F incorporated on the O sublattice (FO) in monoclinic ZrO$_2$ (space group P2$_1$/c, No. 14) (O site with CN = 3, net defect charge +1 e) was studied in r2SCAN meta-GGA, where its shortest F–Zr interatomic distance equals 2.17 Å, its F–Zr stretching force constant for the nearest Zr atom equals 4.0 eV/Å², its d(F–Zr) for the 2nd closest Zr atom equals 2.20 Å, its F–Zr stretching force constant for the 2nd nearest Zr atom equals 2.7 eV/Å², its F–Zr distance (3rd nearest Zr atom) equals 2.30 Å and its k$_{stretch}$(F–Zr) for the 3rd nearest Zr equals 1.2 eV/Å².
Within r2SCAN+rVV10, antipolar orthorhombic (Pbca) HfO2 with La on 6.25% of the cation sites, Al on 6.25% of the cation sites and compensating vacancies on 3.12% of the O sites (stress-free, one quasi-random Hf28La2Al2O62 cell) is found to have an effective CN of La of 6.8, a mean bond length around La of 2.411 Å, an effective CN of Hf of 6.5, a mean bond length around Hf of 2.124 Å, an effective CN of Al of 5.3 and a mean bond length around Al of 1.932 Å.
Within r2SCAN+rVV10, the reaction Al(C2H5)2* + F* → Al vacancy + AlF(C2H5)2(g) at a top Al atom (originally bonded to 3 F and 3 O) on fluorinated α-Al$_2$O$_3$ (0001) surface with an F coverage of 10.2 nm⁻² (restructured surface, 1.37 nm² supercell) (remark: not checked against measurements; a state may be metastable; the starting site has a lower form; the surface has many rebuilt forms, and lower ones may exist) is found to have a desorption energy (E$_{des}$) of the etch product of 3.74 eV.
Sn substituting for Ru at the basal ⟨a⟩ edge dislocation in Ru (space group P6$_3$/mmc, No. 194) (b = 1/3⟨11-20⟩, line direction ⟨1-100⟩, slip plane (0001), one defect per 9.3 Å of dislocation line) was studied in r2SCAN on PBEsol geometries (remark: this method missed its lab check in other metals), where its segregation energy to the dislocation, sign chosen so that positive means attraction equals 2.05 eV.
Within ωB97M-V//ωB97X-D3(BJ), gaseous Rh(NH3)⁻ (anion of: amminerhodium) (remark: more diffuse functions might bind the anion more; the ion is at best metastable) is found to have a GS spin multiplicity of 3.
Within HSE06 at r2SCAN's lattice, C incorporated on the O sublattice (CO) in rock-salt MgO (charge -2, Oh symmetry, local vibrational mode: the only one, 3-fold degenerate) (remark: its lab check passed, but had no case like this) is found to have a vibrational frequency in the harmonic approximation of 786 cm⁻¹.
Dicarbonyl(methylcyclopentadienyl)(nitrosyl)molybdenum adsorbed on clean copper (111) surface (A = 0.88 nm² per cell) was studied in r2SCAN+rVV10, where its E$_{ads}$ of the molecule (negative = bound) equals -1.28 eV.
Within PBEsol on rescaled r2SCAN geometries, an isolated 3.04 nm thick (110) slab of AlNi (space group Pm$\bar{3}$m, No. 221) (15-atomic-layer slab, ordered N adsorption on the top side at a coverage of 8.6 × 10¹⁴ atoms/cm², conduction along [1$\bar{1}$0] at 300 K) (remark: not checked against measurements) is found to have a ballistic conductance normalised to width of 23.9 G₀/nm, a ballistic conductance per unit cross-sectional area of 0.609 ×10¹⁵ S/m², a specific ballistic conductance (G/A) divided by its bulk value of 0.590, a relative conductivity σ/σ$_{bulk}$ (constant-τ approximation, same τ for both) of 0.417 and a G$_{bal}$/G$_{bal}$,clean along the same crystal direction of 0.671.
Within HSE06 at r2SCAN's lattice, a H–H defect pair (H$_\text{i}$–H$_\text{i}$) in beta-Ga$_2$O$_3$ (charge 0, Cs symmetry, local vibrational mode: the highest of 4, mainly a stretch of H-H) (remark: the structure may be metastable in r2SCAN) is found to have a vibrational frequency in the harmonic approximation of 4401 cm⁻¹.
Within r2SCAN+rVV10, TiF4 adsorbed on bare RuAl(110) (coverage 1.00 per nm², intact) is found to have a d$_{min}$(Ti_ads-Ru_surf) of 2.36 Å, a d$_{min}$(F_ads-Ru_surf) of 2.18 Å, a d$_{min}$(F_ads-Al_surf) of 1.85 Å and a largest Δd(Ti-F) on adsorption of 0.270 Å.
Within r2SCAN on HSE06 geometries, P on N's site in β-Si3N4 (space group P63/m) (charge -1, spin 1/2, on the N site with 3 Si at a mean 1.74 Å, about C1 symmetry, nucleus: N with 3 Si at 1.70 to 1.75 Å, 1.75 Å from the atom with the most spin) (remark: this charge is never the stable one; in a test radical the isotropic part was over 25% off the all-electron value) is found to have an isotropic ¹⁴N hfcc of 81.8 MHz and an axial part b of the ¹⁴N hyperfine interaction (A∥ = a$_{iso}$ + 2b) of 3.49 MHz.
Within HSE06 hybrid DFT, wurtzite AlN with Sc on 25% of the cation sites, with the dopants filling adjacent basal planes in turn (stress-free, Al36Sc12N48 cell) (remark: this method missed its lab check) is found to have a calculated bandgap energy (counting any defect levels) of 4.3 eV.
Within r2SCAN meta-GGA, a Zn atom (neighbours O at 1.89, 1.90, 1.97 and 2.08 Å; nearest metal Ga at 2.80 Å; 2.67 Å from the defect) at interstitial H (charge 0; as H on metal; nearest metals Zn at 1.9 Å, Zn at 2.5 Å, Ga at 2.5 Å, Zn at 2.7 Å and Ga at 3.0 Å) in a-In–Ga–Zn–O with cation ratio In:Ga:Zn = 1:3:2 (remark: a learned potential made the glass; the structure isn't a minimum in HSE06; this form is never the stable one in HSE06) is found to have a N$_s$↑ − N$_s$↓ in the atom's PAW sphere of -0.002 electrons, a p-orbital spin population in the atom's PAW sphere of -0.001 electrons and a spin-up minus spin-down d occupation in the atom's PAW sphere of 0.004 electrons.
wurtzite AlN with Li on 8.33% of the cation sites and Ti on 16.7% of the cation sites (stress-free, one quasi-random Al36Ti8Li4N48 cell) was studied in r2SCAN+rVV10, where its mean in-plane Born effective charge of Al (plane normal to c) equals 2.65 e, its average Born effective charge of Al along the c axis equals 2.79 e, its mean in-plane Born effective charge of Ti (plane normal to c) equals 3.49 e, its average Born effective charge of Ti along the c axis equals 3.80 e, its mean in-plane Born effective charge of Li (plane normal to c) equals 0.89 e and its average Born effective charge of Li along the c axis equals 1.05 e.
A B–Mn defect pair (B$_\text{Si}$–Mn$_\text{i}$) in c-Si (charge 0, spin 2, about Cs symmetry, nucleus: Si with 4 Si at 2.35 to 2.47 Å and 1 Mn at 2.41 Å, 2.41 Å from the atom with the most spin) was studied in r2SCAN on HSE06 geometries, where its site spin magnetisation (Voronoi-cell integration) equals 0.078 electrons.
Within harmonic transition-state theory on optB88-vdW//rev-vdW-DF2, CHCO* → CH* + CO* on W(110) (remark: the same calculation in rev-vdW-DF2 missed its lab check on barriers) is found to have a log₁₀ of the forward rate constant k$_f$ (s⁻¹) at 200 °C of 5.0, a log₁₀ of the forward rate constant k$_f$ (s⁻¹) at 300 °C of 6.4, a log₁₀ of the forward rate constant k$_f$ (s⁻¹) at 400 °C of 7.5 and a common logarithm of the rate constant of the back reaction in s⁻¹ per site, at 300 °C and unit coverages of 2.5.